DFT results

formula	space group	functional	result
Tl<sub>3</sub>NSeS<sub>2</sub>	No. 8	PBE	nearest-neighbor distance averaged over Se atoms 1.997 Å; nearest-neighbor distance averaged over S atoms 1.745 Å
CsK3SeS5	Cm	PBEsol	nearest-neighbor distance averaged over Se atoms 2.244 Å; nearest-neighbor distance averaged over S atoms 2.158 Å
ordered Sb<sub>2</sub>Se<sub>0.75</sub>S<sub>2.25</sub>	No. 6	PBE+D3(BJ)	nearest-neighbor distance averaged over Se atoms 2.713 Å; nearest-neighbor distance averaged over S atoms 2.543 Å
monoclinic YTaSe6	Pm, no. 6	r²SCAN+D3(BJ)	nearest-neighbor distance averaged over Se atoms 2.520 Å
Na2Se2S	Cmc21	r2SCAN	nearest-neighbor distance averaged over Se atoms 2.252 Å